DFT results

## trigonal Mn2NiS2Se (P3m1, trigonal), +2% equibiaxial strain in (11-20), other strain components zero
PBEsol results
remark: doubtful
N(E) within ~0.2 eV of EF: 0.478 states/eV per atom
electron spin polarization in an energy window around EF: 31.91 %
highest spin magnetic moment among all atomic sites: 3.853 μB
energy difference ΔE with respect to the unstrained lattice: 6.317 meV per atom
half-trace of the in-plane stress tensor (compression negative): 3.518 GPa

## TaWS2Se2 (P-6m2)
PBE+D3(BJ) results
formation energy from the elements: -0.88 eV/atom

## SrIn2SbP (P63mc), +1.5% uniaxial strain along [0001], other dimensions held
PBE results
energy difference ΔE with respect to the unstrained lattice: 1.536 meV per atom
uniaxial stress (tension positive): 1.076 GPa

## TiMo2 (P-3m1)
r2SCAN results
N(E) within ~0.2 eV of EF: 0.999 states/eV per atom

## orthorhombic BeCo2O3 (Imm2, orthorhombic), -3% equibiaxial strain in (001), other strain components zero
PBE results
highest spin magnetic moment among all atomic sites: 2.129 μB
energy difference ΔE with respect to the unstrained lattice: 19.48 meV per atom
half-trace of the in-plane stress tensor (compression negative): -10.98 GPa

## LiCdBi (F-43m)
vdW-DF-cx results
lowest optical phonon frequency at Γ (imaginary shown as negative): 112.4 1/cm

## Mn2Ni2N (Cmmm)
MACE-MPA-0 (machine-learned potential) results
remark: without LO-TO splitting
highest phonon wavenumber at q = 0 (without LO–TO splitting): 510 1/cm

## rhombohedral B6N5As (R32, rhombohedral), P = 4.5 GPa
rev-vdW-DF2 results
orientationally averaged effective hole mass (harmonic average): 0.484 mₑ